Calculated properties

compound; space group; functional; remark; net magnetic moment μ [Bohr magnetons per atom]
Fe2RuIr; Fm-3m; r²SCAN; -; 0.00
Y5Pd14; C2/m; r²SCAN; -; 0.00
ZnBeGaPN4; Pc; HSE; -; 0.00
Hf2AsTe; P63/mmc; r²SCAN; -; 0.00
CdAl2SiN4; Pmn21; HSE; -; 0.00
B15PN16; R3m; HSE06+D3; -; 0.00
Dy2Hf2O7; Fd-3m; r2SCAN+rVV10; 4f moments left out; 0.00
Cu2RuO5; I4mm; r2SCAN+U+rVV10; -; 0.00
Cs2NaYH3F3; R3m; r²SCAN; -; 0.00
CaRh2O4; Cmcm; GGA-PBEsol; -; 0.00
Zr2SnN; P63/mmc; r²SCAN; -; 0.00
Mg13Ni4VO18; C2; r2SCAN+U; -; 0.00
AuB6N4; P-3; r²SCAN; -; 0.00
Ba3Ag4Bi4; Immm; r2SCAN+rVV10; -; 0.00
CuPt2O3; Ama2; r²SCAN; -; 0.00
Pd3CuS; Cc; r²SCAN; -; 0.00
Al2H6B3C3P5O20; Cc; HSE; -; 0.00
La12PuIr5O36; P-1; r²SCAN; -; 0.06
Cu3O2(O2); C2/c; r2SCAN+U+rVV10; -; 0.00
corundum-type rhodium(III) oxide; -; HSE; -; 0.00
hexagonal perovskite barium nickelate; -; r²SCAN; -; 0.00
Cr2VBO6; P21/c; r²SCAN; -; 0.00
Cu9Al7Te16; P-4; r²SCAN; -; 0.00
scheelite-type potassium perrhenate; -; r²SCAN; -; 0.00
tetragonal silver thiogallate; -; r²SCAN; -; 0.00
corundum-type cobaltic oxide; -; HSE; -; 0.00
MgCdZn2Te4; I-42m; HSEsol; -; 0.00
Mg3WO6; R3; HSE; -; 0.00
LaC6N9 (lanthanum dicyanamide); Cmcm; r²SCAN; -; 0.00
YAg4SnSb2Te8; C2/m; r²SCAN; -; 0.00
Sc10Pt9; I4/m; r²SCAN; -; 0.00
Ni9Si2As; Cmmm; r²SCAN; -; 0.00